Simulation summary

* monoclinic IrS6Sb3 (space group P21/m, monoclinic), T = 300 K: r2SCAN+rVV10 frequency below which heat is carried (50%) 53 cm-1, frequency below which heat is carried (90%) 109 cm-1
* tetragonal BiLiO4Pd2 (space group P4/nmm, tetragonal), T = 600 K: r2SCAN meta-GGA frequency below which heat is carried (50%) 42 cm-1, frequency below which heat is carried (90%) 147 cm-1
* monoclinic Ni2O7PV (space group Cm, monoclinic), T = 300 K: r2SCAN+U frequency below which heat is carried (50%) 74 cm-1, frequency below which heat is carried (90%) 185 cm-1
* monoclinic BS3Y (space group P21/c, monoclinic), T = 300 K: r2SCAN meta-GGA frequency below which heat is carried (50%) 49 cm-1, frequency below which heat is carried (90%) 128 cm-1
* cubic AgCr4InSe8 (space group F-43m, cubic), T = 600 K: r2SCAN meta-GGA frequency below which heat is carried (50%) 32 cm-1, frequency below which heat is carried (90%) 99 cm-1
* Ba3FeRhO6 (space group R-3c), at 300 K: r2SCAN+U frequency below which heat is carried (50%) 57 cm-1, frequency below which heat is carried (90%) 198 cm-1
* Ag2CdSiTe2Se2 (space group Fmm2), at 300 K: r2SCAN+rVV10 frequency below which heat is carried (50%) 26 cm-1, frequency below which heat is carried (90%) 86 cm-1
* cubic disodium sulfide, T = 300 K: r2SCAN meta-GGA frequency below which heat is carried (50%) 95 cm-1, frequency below which heat is carried (90%) 179 cm-1
* tetragonal CoCrCuO4 (space group P4122, tetragonal), T = 300 K: r2SCAN+U frequency below which heat is carried (50%) 58 cm-1, frequency below which heat is carried (90%) 277 cm-1
* tetragonal AgInS4Si (space group I-4, tetragonal), T = 600 K: r2SCAN meta-GGA frequency below which heat is carried (50%) 25 cm-1, frequency below which heat is carried (90%) 75 cm-1
* monoclinic Mg2Te3 (space group C2/c, monoclinic), T = 300 K: r2SCAN+rVV10 frequency below which heat is carried (50%) 35 cm-1, frequency below which heat is carried (90%) 96 cm-1
* YCoTeO6 (space group P-31c), at 300 K: r2SCAN+U frequency below which heat is carried (50%) 81 cm-1, frequency below which heat is carried (90%) 204 cm-1
* triclinic CrS14Si2Y6 (space group P1, triclinic), T = 600 K: r2SCAN meta-GGA frequency below which heat is carried (50%) 44 cm-1, frequency below which heat is carried (90%) 100 cm-1
* orthorhombic C3Ca2Na2O9 (space group Amm2, orthorhombic), T = 300 K: r2SCAN meta-GGA frequency below which heat is carried (50%) 72 cm-1, frequency below which heat is carried (90%) 226 cm-1
* GdBiO4 (space group P21/c), at 300 K: r2SCAN meta-GGA frequency below which heat is carried (50%) 46 cm-1, frequency below which heat is carried (90%) 142 cm-1
* rhombohedral IrNi2O6Zn (space group R3, rhombohedral), T = 300 K: r2SCAN+U frequency below which heat is carried (50%) 60 cm-1, frequency below which heat is carried (90%) 118 cm-1
* monoclinic F5MgNi (space group P21/c, monoclinic), T = 300 K: r2SCAN+U frequency below which heat is carried (50%) 59 cm-1, frequency below which heat is carried (90%) 180 cm-1
* Sr2(SO3)(SO4) (space group Cm), at 300 K: r2SCAN meta-GGA frequency below which heat is carried (50%) 45 cm-1, frequency below which heat is carried (90%) 121 cm-1
* hexagonal AlMnNd3S7 (space group P63, hexagonal), T = 300 K: r2SCAN meta-GGA frequency below which heat is carried (50%) 36 cm-1, frequency below which heat is carried (90%) 76 cm-1
* NiHfCl6 (space group P-31c), at 300 K: r2SCAN+U+rVV10 frequency below which heat is carried (50%) 38 cm-1, frequency below which heat is carried (90%) 75 cm-1
* RbK2Zn2F7 (space group I4/mmm), at 300 K: r2SCAN meta-GGA frequency below which heat is carried (50%) 55 cm-1, frequency below which heat is carried (90%) 224 cm-1
* trigonal Ge2Te3 (space group P-31m, trigonal), T = 300 K: r2SCAN+rVV10 frequency below which heat is carried (50%) 30 cm-1, frequency below which heat is carried (90%) 62 cm-1
* olivine iron(III) phosphate (space group Pnma, orthorhombic), T = 300 K: r2SCAN+U frequency below which heat is carried (50%) 68 cm-1, frequency below which heat is carried (90%) 163 cm-1
* monoclinic La4N2S3 (space group C2/m, monoclinic), T = 600 K: r2SCAN+rVV10 frequency below which heat is carried (50%) 54 cm-1, frequency below which heat is carried (90%) 120 cm-1
* tetragonal FeGeMoO6 (space group P42nm, tetragonal), T = 300 K: r2SCAN+U frequency below which heat is carried (50%) 91 cm-1, frequency below which heat is carried (90%) 228 cm-1
* tetragonal BaBe4Li2O6 (space group P4/ncc, tetragonal), T = 600 K: r2SCAN meta-GGA frequency below which heat is carried (50%) 73 cm-1, frequency below which heat is carried (90%) 441 cm-1
* monoclinic Cr2O8Pt (space group C2/m, monoclinic), T = 300 K: r2SCAN+rVV10 frequency below which heat is carried (50%) 54 cm-1, frequency below which heat is carried (90%) 204 cm-1
* antiperovskite BiMg3N, T = 300 K: r2SCAN meta-GGA frequency below which heat is carried (50%) 62 cm-1, frequency below which heat is carried (90%) 283 cm-1
* Ba5Bi2O10 (space group Cc), at 300 K: r2SCAN meta-GGA frequency below which heat is carried (50%) 28 cm-1, frequency below which heat is carried (90%) 346 cm-1
* cubic AlCr4MnS8 (space group F-43m, cubic), T = 300 K: r2SCAN meta-GGA frequency below which heat is carried (50%) 55 cm-1, frequency below which heat is carried (90%) 161 cm-1
* FeIn2TeSe3 (space group P1), at 600 K: r2SCAN+rVV10 frequency below which heat is carried (50%) 29 cm-1, frequency below which heat is carried (90%) 56 cm-1
* monoclinic zinc metagermanate (ZnGeO3) (space group C2/c, monoclinic), T = 600 K: r2SCAN meta-GGA frequency below which heat is carried (50%) 59 cm-1, frequency below which heat is carried (90%) 251 cm-1